formula; space group; system; theory; remark; result
hexagonal La2O3; P-3m1; Si on La's site next to a vacancy of O, in its lowest form at each charge; HSE06; "the supercell may bias an open shell's anisotropy; not checked against measurements"; "lowest principal value of the elastic dipole (positive if it expands the crystal) (charge +2, Fermi level at the valence band top) -10.5 eV; middle principal value of the elastic dipole (positive if it expands the crystal) (charge +2, Fermi level at the valence band top) -6.0 eV; highest principal value of the elastic dipole (positive if it expands the crystal) (charge +2, Fermi level at the valence band top) 5.8 eV"
molybdenum hemicarbide; Pbcn, no. 60; migration of the W interstitial, axes a < c < b; RPBE on r²SCAN geometries; not checked against measurements; energy of the true interstitial above the lowest form, where it takes a host atom's site 0.30 eV
amorphous SiO2 with 4.1×10¹⁴ OH/cm²; -; "Mo(CO)6 adsorbed on a full inhibitor layer of HCOOH (bound by HCOOH + OH* → CHO2* + H2O; 4.1 per nm²), less one molecule per cell,, cell footprint 1.45 nm²"; optB88-vdW//r²SCAN+rVV10; "not checked against measurements; one patch of a glass that a learned potential made; the slab has a lower form"; molecular adsorption energy (negative if bound) -1.04 eV
thermal atomic layer deposition of Rh on Rh(211) using CpRh(CO)2 and H2; -; doses: 10 Pa for 2 s then 100 Pa for 10 s, with 5 s purges; a mean-field microkinetic model on rev-vdW-DF2 (worse than guessing on published processes); "this model missed its lab check; every site acts as a step edge in the model; the precursor already loosens a ligand as it lands; the model has no sink for the precursor's carbon, so any that stays limits growth; the precursor may go on decomposing, so the real window may end far lower; the film may be impure"; lowest temperature of the ALD window (scanned from 50 to 400 °C) 300 °C
underdense amorphous InGaZnO4 of density 5.24 g/cm³; -; "O atom (bonded to 2 In and 1 Zn; 3.30 Å from the defect) at an O vacancy holding one H (charge -1; as H on metal; the missing O was bonded to 2 Ga and 1 Zn; nearest metals Zn at 1.5 Å, Ga at 1.7 Å, Ga at 2.1 Å, In at 3.3 Å and In at 3.8 Å)"; r²SCAN; "such values missed their lab check; a learned potential made the glass; metals trap two of the electrons, and in HSE06 such forms are almost never as stable as charge +1"; "quadrupole coupling C_Q of ¹⁷O 3.61 MHz; field-gradient asymmetry η 0.57"
gas-phase reaction WCl5 + SiF(OSiH3)3 → WCl4F + SiCl(OSiH3)3; -; "second reactant: a molecular model of a fluoride; surface modeled: silica"; transition-state theory with Eckart tunneling on PBE0-D3(BJ)//ωB97X-D3(BJ); "not checked against measurements; strong spin-orbit coupling is left out"; "log10 of the rate constant in cm³ molecule⁻¹ s⁻¹ (100 °C, high-pressure limit) -26.8; log10 of the rate constant in cm³ molecule⁻¹ s⁻¹ (200 °C, high-pressure limit) -24.6; log10 of the rate constant in cm³ molecule⁻¹ s⁻¹ (300 °C, high-pressure limit) -23.0; log10 of the rate constant in cm³ molecule⁻¹ s⁻¹ (400 °C, high-pressure limit) -21.9"
an O vacancy with added N near the interface of amorphous Al2O3 on amorphous InGaZnO4; -; 1.4 Å into the amorphous Al2O3 from interface 2; HISS; "one site in one model; a nearby site is lower; a lower state of another sort isn't counted; a lower structure may be missing; not checked against measurements"; "binding energy (positive if bound) relative to a free N atom (charge +2 before and after) 0.70 eV; binding energy (positive if bound) relative to a free N atom (Fermi level at mid-gap of amorphous InGaZnO4) 1.38 eV; binding energy (positive if bound) relative to a free N atom (Fermi level at the CBM of amorphous InGaZnO4) 5.59 eV"
Σ93 (825)[11-2] symmetric tilt grain boundary in fcc Al; -; -; r²SCAN; -; shortest Al-Al distance 2.56 Å
reaction MoI4* + SiH3* → MoI3* + SiH3I* on Si-terminated hexagonal MoSi2(10-11); -; -; harmonic transition-state theory on r²SCAN+rVV10//rev-vdW-DF2; "the same calculation in rev-vdW-DF2 missed its lab check on barriers; the surface itself rearranges; close to its periodic image, so may depend on the cell's size; only an estimate, as no saddle converged; further bonds break past the saddle"; "log10 of the forward rate constant in s⁻¹ (200 °C, per site at unit coverages) -3.5; log10 of the forward rate constant in s⁻¹ (300 °C, per site at unit coverages) -0.6; log10 of the forward rate constant in s⁻¹ (400 °C, per site at unit coverages) 1.4; log10 of the backward rate constant in s⁻¹ (300 °C, per site at unit coverages) 5.0"
the gas-phase dissociative ionization e⁻ + Ir(CO)(NO) → Ir(CO)⁺ + NO + 2 e⁻; -; -; ωB97M-V//ωB97X-D3(BJ); "not checked against measurements; unsure, as CCSD(T) disagrees"; thermochemical threshold energy at 0 K 10.45 eV
one Sn atom on free-standing nanoporous graphene with a H-terminated one-ring pore (6 C atoms removed, 6 rim atoms each bonded to one H); -; at the relaxed adatom position; r²SCAN+rVV10; this method missed its lab check; distance from the sheet's mid-plane 1.90 Å
interstitial H near the interface of amorphous HfO2 on amorphous In2O3; -; 0.5 Å into the amorphous HfO2 from interface 2, bonded to 1 O at charge +1, bonded to 2 In at charge -1; r²SCAN; "one site in one model; a metastable level in HSE06; its depth differs with its charge; the same calculation in HSE06 missed its lab check"; transition level above valence band of amorphous In2O3 (0/-1) 0.76 eV
the aqueous cleavage of the Si-N bond of Si(NHSiH3)(NH2)2-NH2 (a cluster model of silicon nitride) by H3PO4; -; 3 further explicit waters, etchant at 1 mol/L, associative path; r²SCAN-D4/SMD//B3LYP-D4; "this method missed its lab check; the change with temperature is unreliable; ωB97M-V's Si-N barriers are far below those from measured etch rates"; "log10 of the Eyring rate per bond in s⁻¹ (80 °C, 1 mol/L of etchant) 7.4; log10 of the Eyring rate per bond in s⁻¹ (160 °C, 1 mol/L of etchant) 8.5"
Si; Fd-3m; ordered alloy with Sn on 1 of 8 Si sites, neutral Si7Sn cell of symmetry P-43m, in tension along [111], other stresses relaxed; r²SCAN; -; "volume change (at 15% tensile strain) 11.2 %; volume change (at 17.5% tensile strain) 13.3 %; volume change (at 20% tensile strain) 15.4 %; volume change (at 22.5% tensile strain) 17.5 %"
O vacancy with added H and F near the a-SiO2/a-InGaZnO4 interface (model 2); -; at a depth of 3.2 Å in amorphous InGaZnO4 from interface 1; HSE06; "one site in one model; not checked against measurements"; binding energy (positive if bound) relative to a free H atom and a free F atom (Fermi level at the CBM of amorphous InGaZnO4) 7.39 eV
GeO2; P42/mnm; slip by [10-1] on (101), between atomic planes 0.74 Å apart; r²SCAN; -; slip vector length 5.263 Å
bare Ir(111) surface; -; "surface Ir atom (bonded to 9 Ir, and to Al of the adsorbate; level with the adsorbate-free surface's top heavy atom; one of 2 alike) beside reacted AlHMe2 (split into CH3Al (on Ir), H (on Ir) and CH3 (on Ir)), adsorbed at a surface density of 0.98 × 10¹⁴ per cm²"; RPBE ΔSCF on r²SCAN+rVV10 geometries; "its lab check passed, but had no case like this; other products may be lower"; "core-level Ir 4f7/2 binding energy (from the Fermi level, calibrated to one measured line) 60.28 eV; core-level Ir 4f7/2 binding-energy shift (relative to the substrate's own line) -0.53 eV"
cubic perovskite strontium titanium oxide; -; Ni-for-Ti substitution, optimal growth conditions for doping, Ni at -1.27 eV and Ti at -8.79 eV on a chemical-potential scale where the pure elements are 0; r²SCAN with HSE06 band edges; not checked against measurements; "formation energy with Fermi level at valence band top (charge 0) 0.59 eV; formation energy with Fermi level at valence band top (charge -1) 2.08 eV; formation energy with Fermi level at valence band top (charge -2) 3.39 eV; formation energy with Fermi level in mid gap 0.06 eV"
gas-phase reaction Ba(dmae)2 → Ba(dmae) + dmae; -; dmae: 2-dimethylaminoethoxo; a collision-limit estimate on PBE0-D3(BJ); not checked against measurements; "log10 of an upper bound on the high-pressure rate constant in s⁻¹ (200 °C) -23.3; log10 of an upper bound on the high-pressure rate constant in s⁻¹ (300 °C) -15.5; log10 of an upper bound on the high-pressure rate constant in s⁻¹ (400 °C) -10.0"
aluminium nitride; -; W-for-Al substitution, charge state +3; PBEsol; -; "on-site force constant of W (softest direction) 41.8 eV/Å²; on-site force constant of W (intermediate direction) 51.3 eV/Å²; on-site force constant of W (stiffest direction) 51.3 eV/Å²"
iPrOH adsorbed on hydroxylated monoclinic ZrO2(-111), with 4.5 bridging OH per nm²; -; associative (non-dissociative) adsorption at 0.75 nm⁻²; RPBE-D3//r²SCAN+rVV10; "not checked against measurements; a bond of the surface opens"; adsorption energy (negative if bound) -1.16 eV
amorphous In-Ga-Zn oxide (In:Ga:Zn = 1:1:2); -; "O atom (neighbours Zn at 1.95 Å (which has 4 O), Zn at 2.02 Å (5 O), Zn at 2.11 Å (3 O), In at 2.36 Å (6 O); 3.53 Å from the defect) at an O vacancy holding one H (charge 0; as H on metal; the missing O was bonded to 1 Ga and 2 Zn; nearest metals Ga at 1.8 Å, Zn at 2.1 Å, Zn at 2.7 Å, Zn at 2.8 Å and Zn at 3.7 Å)"; r²SCAN; "a learned potential made the glass; it may ionize in a larger cell; this form is never the stable one in HSE06"; "net s spin on the atom (in its PAW sphere) 0.011 electrons; net p spin on the atom (in its PAW sphere) 0.049 electrons"
AlMe2Cl adsorbed on amorphous Si3N4 with 4.3 F and 4.3 NH per nm²; -; associative (non-dissociative) adsorption at 0.86 nm⁻²; rev-vdW-DF2//r²SCAN+rVV10; "not checked against measurements; one small patch, and a learned potential made the glass; the surface is metastable, as it has a lower form"; adsorption energy (against half a free [AlMe2Cl]2 molecule) -0.51 eV
Pt; Fm-3m; F migration by the interstitial mechanism, under 1 bar of F2, as if the solution stayed dilute and no compound formed; r²SCAN+rVV10 + harmonic transition-state theory on rescaled r²SCAN geometries and vibrations; "not checked against measurements; run without spin, though r2SCAN would give the crystal moments"; "log10 of the permeability in atoms/(m s) (100 °C) -23.0; log10 of the permeability in atoms/(m s) (400 °C) -4.5; log10 of the permeability in atoms/(m s) (800 °C) 4.2"